Simulation summary

[r²SCAN+rVV10] Li2Si6O13 (No. 37): frequency of the lowest-lying optic mode at the zone centre = 46 1/cm, highest zone-centre vibrational frequency including the LO shift = 1286 1/cm
[DFT (r2SCAN)] Nb6AlTe (Pm-3): line resistivity at 8 nm linewidth and 300 K (square cross-section, r2SCAN) = 204.1 μΩ cm
[r²SCAN+rVV10, harmonic] Rb2PdP2 (No. 63), element: Rb: lowest zone-centre optical mode frequency calculated with r2SCAN (negative if imaginary) = 56 1/cm, r2SCAN frequency of the highest-lying Γ phonon before the LO-TO correction = 503 1/cm, min. cell-doubling phonon freq. (r2SCAN, imaginary as negative) = 34 1/cm, wavenumber of the largest imaginary mode at the r²SCAN level (written as negative, 0 if absent) = 0 1/cm, r²SCAN maximum phonon frequency ω_max = 504 1/cm, average phonon frequency (r2SCAN) = 151 1/cm
[DFT (r2SCAN)] Li2MgSiS4 (No. 33): E_f = -1.3 eV per atom
[DFT (PBEsol)] Zr3HgN (Pm-3m): mass density = 9.23 g/cm^3, density of states at the Fermi energy = 0.82 per eV per atom
[DFT (PBEsol)] PrPd5Cu2 (No. 139), (001) surface: specific surface energy = 1.7 J/m²
[DFT (r2SCAN)] LiInSb (No. 216): E_f = -0.3 eV per atom
[r²SCAN+rVV10] HBO2 (No. 19): mass density = 2.64 g/cm^3, formation energy with respect to competing phases = 20 meV/atom, E_coh = 5.60 eV per atom; vs measured: HBO2 (cubic, P-43n): density = 2.486 g/cm³ (298 K)
[r²SCAN+rVV10] Cs2Si2Te5 (No. 15): theoretical E_gap = 1.9 eV
[DFT (r2SCAN)] delafossite-type CuNbN2: ε_inf = 16.53, frequency of the lowest-lying optic mode at the zone centre = 51 1/cm, highest zone-centre vibrational frequency including the LO shift = 777 1/cm
[DFT (r2SCAN)] Ta2Nb3S2 (I4/mmm): cell volume per atom = 17 Å3/atom
[DFT (r2SCAN)] LiCl3 (No. 62): net spin moment = 0.0 μB/atom
[r²SCAN's bands fitted to HSE06's (with spin-orbit coupling)] Li2MgH4 (Pbam): HSE06+SOC band gap of the bands used (negative for band overlap) = 4.56 eV
[DFT (PBEsol)] NaSnCl3 (No. 161): largest ratio of the squared effective piezoelectric coefficient e31,f to the absolute permittivity = 5.1 GPa
[r²SCAN+D4] ordered WSe1.5S0.5 (No. 187): net spin moment = 0.0 μB/atom
[DFT (r2SCAN)] wurtzite-derived β-CuGaO2: net spin moment = 0.0 μB/atom
[r²SCAN+rVV10, from the optical spectrum] K4Na4Ni3Ga4 (No. 164): plasma frequency of the Drude term = 3.87 eV
[DFT (r2SCAN)] Na2S4O6·2H2O (No. 5): ε_inf = 2.54, frequency of the lowest-lying optic mode at the zone centre = 64 1/cm, highest zone-centre vibrational frequency including the LO shift = 3734 1/cm, average frequency ω_avg of the polar lattice vibrations = 159 1/cm
[hybrid DFT (HSE06)] GeSbTe2Cl (R3m): theoretical direct gap Eg^dir = 1.27 eV
[Boltzmann equation in r²SCAN] LiReN2 (No. 160), temperature: 300: average κL at room temperature (BTE, r2SCAN) = 61.91 W/m-K
[DFT (r2SCAN)] YCu5Al7 (Imm2): net spin moment = 0.0 μB/atom
[linear response in PBEsol] CuAu5 (No. 123): electron-phonon coupling constant λ = 0.18
[DFT (r2SCAN)] DyWN2 (No. 12) (remark: 4f levels left out): theoretical E_gap = 0.0 eV
[r²SCAN+rVV10] Cs2BaTe2 (No. 164): cell volume per atom = 49 Å3/atom